Calculations on BaZnO2 in Cmcm, No. 63 with r²SCAN yield a shear modulus of 48.8 GPa, a Young's modulus of 126 GPa, a Poisson ratio of 0.29, a density of 6.29 g/cm³, a hydrostatic bulk modulus of 100 GPa and a universal anisotropy index of 0.23.
With r²SCAN, we obtain for CuSc5Se8 in F-43m, No. 216 a shear modulus of 22.3 GPa, a Young's modulus of 60.2 GPa, a Poisson ratio of 0.35, a density of 4.48 g/cm³, a hydrostatic bulk modulus of 66.8 GPa and a universal anisotropy index of 0.44.
With r²SCAN, we obtain for Dy2Mn3Cu9P7 in P-6, No. 174 a shear modulus of 58.8 GPa, a Young's modulus of 152 GPa, a Poisson ratio of 0.29, a density of 7.17 g/cm³, a hydrostatic bulk modulus of 120 GPa and a universal anisotropy index of 0.07.
With r²SCAN, we obtain for SrMgCu10 in Pmmm a shear modulus of 43.3 GPa, a Young's modulus of 114 GPa, a Poisson ratio of 0.32, a density of 7.09 g/cm³, a hydrostatic bulk modulus of 104 GPa and a universal anisotropy index of 0.11.
Calculations on La18Co28In3 in I4/mmm, No. 139 with r²SCAN yield a shear modulus of 22.9 GPa, a Young's modulus of 62.0 GPa, a Poisson ratio of 0.35, a density of 7.42 g/cm³, a hydrostatic bulk modulus of 70.9 GPa and a universal anisotropy index of 0.44.
With r2SCAN+rVV10, we obtain for La8PtSe4S3 in R-3m, No. 166 a shear modulus of 38.7 GPa, a Young's modulus of 99.3 GPa, a Poisson ratio of 0.28, a density of 6.58 g/cm³, a hydrostatic bulk modulus of 76.5 GPa and a universal anisotropy index of 1.3.
Calculations on Lu3Ga5O12 garnet with r²SCAN yield a shear modulus of 92.2 GPa, a Young's modulus of 237 GPa, a Poisson ratio of 0.28, a density of 7.85 g/cm³, a hydrostatic bulk modulus of 182 GPa and a universal anisotropy index of 0.03.
Calculations on LaSc2Zn in P4/mmm, No. 123 with r²SCAN yield a shear modulus of 37.6 GPa, a Young's modulus of 90.3 GPa, a Poisson ratio of 0.20, a density of 5.01 g/cm³, a hydrostatic bulk modulus of 50.2 GPa and a universal anisotropy index of 0.34.
With r²SCAN, we obtain for MgPt3Ga2 in P6/mmm, No. 191 a shear modulus of 68.7 GPa, a Young's modulus of 179 GPa, a Poisson ratio of 0.30, a density of 11.7 g/cm³, a hydrostatic bulk modulus of 151 GPa and a universal anisotropy index of 0.60.
With r²SCAN, we obtain for Nb2Mo3 in I4/mmm, No. 139 a shear modulus of 93.9 GPa, a Young's modulus of 248 GPa, a Poisson ratio of 0.32, a density of 9.55 g/cm³, a hydrostatic bulk modulus of 234 GPa and a universal anisotropy index of 0.59.
With r²SCAN, we obtain for GdFe6Ga6 in Immm, No. 71 a shear modulus of 70.1 GPa, a Young's modulus of 177 GPa, a Poisson ratio of 0.26, a density of 8.14 g/cm³, a hydrostatic bulk modulus of 125 GPa and a universal anisotropy index of 0.37.
Calculations on Ru3CuGa4 in Pmmm, No. 47 with r²SCAN yield a shear modulus of 86.3 GPa, a Young's modulus of 225 GPa, a Poisson ratio of 0.30, a density of 9.94 g/cm³, a hydrostatic bulk modulus of 188 GPa and a universal anisotropy index of 0.19.